DFT results

SrMg$_2$PtGa(100) in I4mm (8.7 Å thin film) was studied in DFT-PBEsol, where its surface energy γ equals 0.9 J/m^2.
Within DFT-PBEsol, BaMnWO$_6$ in P312 (remark: doubtful) is found to have a conduction-band effective mass of 3.38 mₑ.
Within DFT-HSE06, a neutral nitrogen monovacancy (V$_{\mathrm{N}}$) (site 2 of 2) in Sc$_3$Hf$_2$ZrN$_6$ in C2/m (36-atom host supercell, chemical potentials taken from the elemental phases) (remark: doubtful: it includes the strain energy of another functional's geometry) is found to have an E$_{form}$ of 3.9 eV.
Ga$_4$NP$_3$(11$\bar{2}$0) in P3m1 (9.2 Å thin film) was studied in DFT-r2SCAN, where its surface energy γ equals 0.5 J/m^2.